The reaction In* + F* + iPrOH(g) → In(OiPr)* + HF(g) at a top In atom (originally bonded to 3 O and 3 F) on fluorinated In2O3(111) surface of the bixbyite phase at a F coverage of 3.4 nm⁻² (surface area of 1.78 nm² per cell) was studied in ωB97M-V//r2SCAN+rVV10 (remark: not checked against measurements), where its energy change on ligand uptake equals -0.25 eV. Within RPBE//r2SCAN+rVV10, the reaction SiH3* → SiH2* + H* (decomposition of an adsorbed fragment; the group's H moves to a surface Ga atom that is two bonds from its site, and its Si atom bonds to a surface P atom that is three or more bonds from its site) at two bonded surface atoms (Ga-SiH3 and P-H) on (110) face of GaP, otherwise bare (in-plane supercell area of 1.25 nm²) (remark: r2SCAN+rVV10 missed its lab check on barriers) is found to have an activation energy Ea of 0.93 eV and an Ea,rev of 0.81 eV. hydroxylated MgO(111), with 13.1 bridging OH per nm², after replacing 13.1 OH per nm² by F (0.92 nm² cell) was studied in RPBE//r2SCAN+rVV10, where its vacuum level offset between the modified and unmodified surfaces (modified minus unmodified), referenced to the bulk-like region of the slab equals 4.06 eV. Within HSE06 on r2SCAN geometries, an O atom (neighbours In at 2.08 Å (which has 6 O), In at 2.11 Å (6 O), In at 2.13 Å (5 O); 2.84 Å from the defect) at an O vacancy holding one H (charge -1; as H on metal; the missing O was bonded to 2 In and 1 Ga; nearest metals In at 1.9 Å, In at 2.0 Å, Ga at 2.8 Å, In at 3.4 Å and In at 3.4 Å) in amorphous ternary oxide containing indium and gallium in a mole ratio of 2 to 1 (remark: such values missed their lab check; a learned potential made the glass; it may ionize in a larger cell; metals trap two of the electrons, and in HSE06 such forms are almost never as stable as charge +1; includes a lasting rearrangement of the glass) is found to have an electric quadrupole coupling constant C_Q of the O-17 nucleus of 5.31 MHz and a quadrupole asymmetry parameter η of 0.36. Within r2SCAN+rVV10 on rescaled r2SCAN geometries, Cl at a vacancy trap site in Ti (P63/mmc, hexagonal) (Cl coordinated by 5 Ti) (remark: not checked against measurements) is found to have a binding energy Eb between the vacancy and the Cl interstitial (zero-point vibrations omitted, positive if binding is favourable) of 1.16 eV and an energy released when the vacancy captures an interstitial Cl atom (positive if exothermic, with r²SCAN zero-point correction) of 1.17 eV. A W atom occupying a Ti lattice site in tetragonal SrTiO3 (charge +1, spin 1/2, about C1 symmetry, nucleus: W with 6 O at 1.88 to 1.97 Å, part of the defect and with the most spin) was studied in HSE06 (remark: some of the distortion may be the host's own), where its local spin population from Voronoi analysis equals 0.438 electrons, its PAW-sphere s spin population of the atom equals 0.027 electrons, its integrated p spin density inside the atomic PAW sphere equals 0.002 electrons, its d contribution to the site's PAW-sphere spin magnetisation equals 0.444 electrons and its f-projected spin magnetization within the atom's PAW sphere equals 0.001 electrons. Substitutional Au complexed with a Si interstitial in c-Si (spin magnetic moments of 1 and 0 μB in charge states 0 and -1, respectively, metastable in charge state -1) was studied in r²SCAN (remark: it has rearranged away from the named sites; one charge is never the lowest (negative U); one charge would lose its carrier to a band; this method missed its lab check), where its (-/0) acceptor level above the valence band equals 0.78 eV and its (-/0) acceptor level below the conduction band equals -0.01 eV. Within PBE0-D3(BJ)//ωB97X-D3(BJ), the exit-channel complex of the gas-phase MoOCl4 + Ga(CH3)3 → MoO(CH3)Cl3 + Ga(CH3)2Cl ligand exchange (singlet state) (remark: not checked against measurements) is found to have an enthalpy relative to the separated reactants at 298 K of -123.4 kJ mol⁻¹. Within HSE06 band edges on the r2SCAN+rVV10 line-up, a polar Pca2_1 Hf0.5Zr0.5O2(001) slab between the O faces of two RuO2(100) electrodes shorted together (8 cation planes thick, ordered alloy, rutile RuO2 strained to fit the film, abrupt single-domain model, polarization counted from cubic fluorite, with 1/2 O removed and 1/2 N added for each outermost cation at its top interface, polarized toward the top interface) (remark: this method missed its lab check; an electrode reconstructed; the film became distorted at an interface) is found to have an electron injection barrier at the electrode from which the polarization points away of 4.24 eV, an EC − EF at the interface that the polarisation points towards of 2.35 eV, a p-type Schottky barrier with polarisation pointing away from the interface of 1.53 eV and a hole injection barrier at the electrode to which the polarization points of 3.41 eV. Within rev-vdW-DF2//r2SCAN+rVV10, the ligand transfer F* + CH3OH → OCH3* + HF, which hands OCH3 to a top Si atom (originally bonded to 3 O and 1 F) on α-cristobalite SiO2(101), θ(F) = 4.9 nm⁻² (surface area of 1.63 nm² per cell) (remark: r2SCAN+rVV10 missed its lab check on barriers) is found to have an activation energy from the adsorbed state of 1.11 eV, a ΔETS (relative to the separated reactants) of 0.77 eV, a barrier for the reverse step, starting from the adsorbed products of 0.81 eV and an Ea,overall (largest rise from any state to a later one, incl. desorption) of 1.11 eV. Within r²SCAN, Co at the Σ3(111)[1-10] coherent twin boundary in fcc Rh (substitutional solute on the Rh site, 1.33 atoms nm⁻²) is found to have a d_min(Co-Rh) of 2.66 Å, a q_Bader(Co solute) of 0.48 e, an increase in normal expansion over the pure, solute-free grain boundary of -0.02 Å and a magnetic moment of the Co impurity of 2.20 μB. an extra Rh atom in amorphous SiOₓ with x = 1.75 (charge state q = +2, electron chemical potential at midgap, average over the cells' most stable sites) was studied in HSE06 on r2SCAN geometries (remark: not checked against measurements; the glass is a bond-switching model), where its solution energy relative to a free rhodium atom equals 0.90 eV. Within r2SCAN+rVV10, the reaction NH2(g) + H* → NH3(g) (abstraction by a radical) at a surface N atom on H-covered AlN(000-1) (H on three top atoms in four, 1.00 nm² cell) (remark: its k-points omit Γ, so the gap may be too wide) is found to have a position of the reacted slab's lowest empty electronic state relative to E_vac after release of any product gas of -3.88 eV. Within rev-vdW-DF2, CH3CHOH adsorbed on the (0001) surface of ruthenium precovered with 1.3 dmbd per nm² (1.59 nm² cell, dmbd: 2,3-dimethylbutadiene) is found to have an intra-adsorbate O–H bond length of 0.98 Å. Within PBEsol, randomly placed Ti atoms on Ta sites in Ta (Im-3m) (12.0 per 100 lattice sites) is found to have a closest Ti···Ti contact of 2.82 Å, a shortest Ti–Ta distance of 2.80 Å and a closest Ta···Ta contact of 2.78 Å. Within LAK on r2SCAN geometries, an O atom (bonded to 4 In; to 3 In and 1 Ga without the defect; 2.48 Å from the defect) at an O vacancy holding one H (charge +1; as H on metal; the missing O was bonded to 4 In; nearest metals In at 2.2 Å, In at 2.3 Å, In at 2.3 Å, In at 2.4 Å and In at 3.6 Å) in amorphous ternary oxide containing indium and gallium in a mole ratio of 3 to 1 (remark: such values missed their lab check; a learned potential made the glass) is found to have an electric quadrupole coupling constant C_Q of the O-17 nucleus of 2.62 MHz. the third transition state in the aqueous cleavage of the Ge-Ge bond of Ge(OGeH3)2(GeH3)-GeH3 (a cluster model of germanium under its native oxide) by F⁻ (3 further explicit waters, etchant at 1 mol/L, direct path with no adduct; at this point: H transfer) was studied in B3LYP-D4/C-PCM, where its Ge–Ge(leaving group) distance equals 4.312 Å and its unsigned wavenumber of the imaginary mode equals 1339 cm^-1. Within r2SCAN ΔSCF on r2SCAN+rVV10 geometries, a C atom (in C6H6N; bonded to H and 2 C, and to W of the surface; C-C 1.43 to 1.46 Å, C-surface W 2.49 Å) of the adsorbed product of the step aniline → NHPh* + H* (aniline dissociates at a bond to H) on bare W(110) slab (surface coverage 0.88 nm⁻²) (remark: not checked against measurements; the product may have lower forms) is found to have a core-level C 1s binding-energy shift (relative to C bonded to H and 2 C in gaseous aniline, C-C 1.39 to 1.40 Å, after adding the adsorbate-free surface's work function) of -0.45 eV, an initial-state part of the C 1s shift (relative to C bonded to H and 2 C in gaseous aniline, C-C 1.39 to 1.40 Å, after adding the adsorbate-free surface's work function) of 2.39 eV and a final-state (screening) part of the C 1s shift (relative to C bonded to H and 2 C in gaseous aniline, C-C 1.39 to 1.40 Å, after adding the adsorbate-free surface's work function) of -2.84 eV. Within RPBE//rev-vdW-DF2, the reaction CH3CH* + O* → CH3C* + OH* on Ir(100) (remark: a lower minimum lies just before the saddle) is found to have an E_act vs. separately adsorbed reactants of 0.42 eV. Pd at the Mo/TiN coincidence phase boundary, (110) plane of Mo against the N-terminated (111) plane of TiN (0.98 nm² of interface per solute atom, surface cell ratio 14:13, relative rotation 0.8°, residual TiN strain 0.2% / -2.7%) was studied in r²SCAN (remark: not checked against measurements; an idealized interface, with no sites tried inside the TiN; the fracture surfaces are metastable), where its solute free-surface segregation energy, Mo fracture surface vs bulk Mo substitutional site (negative if favourable) equals -1.95 eV. A Ga atom (bonded to 4 O; to 5 O without the defect; 2.44 Å from the defect) at interstitial H (charge +1; as a hydroxyl; nearest metals Ga at 2.4 Å, Ga at 2.6 Å, Zn at 2.6 Å, Ga at 2.6 Å and Zn at 3.2 Å) in amorphous ternary oxide containing gallium and zinc in a mole ratio of 2 to 1 was studied in LAK on r2SCAN geometries (remark: such values missed their lab check; a learned potential made the glass), where its ⁷¹Ga NMR quadrupolar coupling parameter C_Q equals -8.7 MHz. A surface O atom (bonded to H and Ga, and to Zr of the adsorbate; 0.2 Å below the adsorbate-free surface's top heavy atom; one of 2 alike) beside the adsorbed product of the step O-H* + ZrCl4 → O-ZrCl3* + HCl on hydroxylated β-Ga2O3(010), with 5.8 terminal OH and 5.8 bridging OH per nm² (coverage 0.73 per nm²) was studied in HSE06 ΔSCF on r2SCAN+rVV10 geometries (remark: its lab check passed, but had no case like this; the product may have lower forms), where its binding energy Eb of the oxygen 1s level with respect to the vacuum level of the surface without adsorbates (calibrated to one measured line) equals 537.27 eV and its oxygen 1s core-electron binding energy shift (ΔCEBE) from the same level in the substrate equals 1.51 eV. Ag at an interstitial site in beta-Si3N4 (charge -2, spin 1/2, about Cs symmetry, nucleus: Si with 4 N at 1.67 to 1.74 Å, 5.55 Å from the atom with the most spin) was studied in HSE06 (remark: this charge is never the stable one), where its local spin population from Voronoi analysis equals 0.003 electrons, its PAW-sphere s spin population of the atom equals 0.001 electrons and its integrated p spin density inside the atomic PAW sphere equals 0.002 electrons. Within r2SCAN+rVV10, a polar Pca2_1 Hf0.5Zr0.5O2(001) slab between the Ta faces of two TaN(111) electrodes shorted together (8 cation planes thick, ordered alloy, rock-salt TaN strained to fit the film, abrupt single-domain model, polarization counted from cubic fluorite, with 1/2 O added for each outermost cation at its top interface, polarized away from the top interface, at the interface that the polarization points toward) (remark: not checked against measurements; an electrode reconstructed) is found to have a N_contacts/A for Hf(film)–Ta(electrode) of 15.1 per nm², a length of the shortest contact between hafnium in the film and tantalum in the electrode of 2.91 Å and a mean interfacial bond length between film Hf and electrode Ta of 3.35 Å. Within ωB97M-V/SMD//B3LYP-D4, the intermediate species in Cd–S bond rupture via HBr attack on Cd(OH)(H2O)2-SH (a molecular model of CdS) in aqueous medium (3 further explicit waters, etchant at 1 mol/L, its parts already together, a path on which the metal first binds the new group; at this point: with the bond whole and a new group other than water on the metal) is found to have a Cd-S WBO (bond to leaving group) of 0.38, an intrinsic atomic orbital (IAO) charge on the Cd center of 1.41 e, an intrinsic atomic orbital (IAO) charge of the departing sulfur of -0.77 e and a new-bond Cd–Br Wiberg index of 0.28. Within rev-vdW-DF2, the reaction Al(CH3CH(CH2)CH3)2(iPr-amd)* → Al(CH3CH(CH2)CH3)2* + iPr-amd* on Al-terminated Ni2Al3(10-11) (iPr-amd: N,N'-diisopropylacetamidinate) (remark: this method puts whole depositions too far uphill) is found to have a reaction energy for separately adsorbed reactants and products of -0.73 eV. Cu solute in RhSi (Pnma, orthorhombic) (rich limits from the elemental reference phases or the onset of spontaneous vacancy formation, neglecting secondary compound phases) was studied in r²SCAN (remark: this method missed its lab check), where its activation energy for Si-vacancy-mediated diffusion at equilibrium under Rh-rich conditions, referenced to the most stable site equals 1.70 eV and its equilibrium activation energy for diffusion by the Si vacancy mechanism, relative to its most stable site (Si-rich limit) equals 5.93 eV. An H atom (neighbours In at 1.78 Å (which has 4 O), Ga at 1.94 Å (4 O); nearest O at 2.36 and 2.42 Å) at an O vacancy with one H 2.6 Å away (charge -1; as H on metal; the missing O was bonded to 3 In; the metals nearest to the vacant site are In at 1.5 Å, In at 2.0 Å, In at 2.3 Å, Ga at 3.1 Å and Zn at 3.2 Å) in amorphous In-Ga-Zn-O (In:Ga:Zn = 2:3:1) was studied in r²SCAN (remark: such values missed their lab check, which had only other elements; a learned potential made the glass; metals trap two of the electrons, and in HSE06 such forms are almost never as stable as charge +1), where its ²H quadrupolar coupling constant (C_Q) equals 0.047 MHz and its quadrupole asymmetry parameter η equals 0.59. Within HSE06 on r2SCAN geometries, an O atom (bonded to 1 Ga and 3 Zn at 1.82 to 2.07 Å) in amorphous In-Ga-Zn-O (In:Ga:Zn = 1:1:2) (quenched structure 7, no defects) (remark: such values missed their lab check; a learned potential made the glass) is found to have an electric quadrupole coupling constant C_Q of the O-17 nucleus of -2.69 MHz. the intermediate species in In–O bond rupture via HF attack on InCl2(H2O)-OIn(OH)2(H2O) (a molecular model of In2O3) in aqueous medium (3 further explicit waters, etchant at 1 mol/L, a path on which the metal first binds the new group; at this point: with the bond whole and a new group other than water on the metal) was studied in B3LYP-D4/C-PCM, where its indium–oxygen separation along the bond to the leaving group equals 2.161 Å, its indium–fluorine distance in the new bond equals 2.124 Å and its angle between the newly bound group and the leaving group at the reaction center equals 93 °. Within r²SCAN, the Hf–vacancy pair moving on the Al sublattice in zinc-blende AlAs (path: the lowest for long-range travel, charge -2) (remark: not checked against measurements) is found to have a lowest principal value of the migration dipole tensor, P_saddle − ⟨P_ground⟩ with the ground state averaged over its orientations (positive when it dilates the lattice) of -2.8 eV, a middle principal value of the elastic dipole difference between the transition state and the orientational average of the ground state, positive for expansion of 2.8 eV and a largest eigenvalue of ΔPij = Pij(saddle) − ⟨Pij(ground state)⟩ averaged over orientations (positive for lattice expansion) of 6.6 eV. The reaction Sn-O + HF → Sn-F + H-O of one molecule with one Sn-O bond in amorphous ZnSnO3 (at one 2.04 Å bond picked as typical, with the attacked Sn bonded to 6 O, and the leaving O to 2 Sn and 1 Zn at angles of 127° and 128° to the bond) was studied in PBE0-D3(BJ) on r2SCAN+rVV10 geometries (remark: a learned potential made the glass; the molecule falls apart with no barrier; the attacked bond doesn't fully break), where its theoretical Γ-point band gap of the product supercell equals 2.97 eV.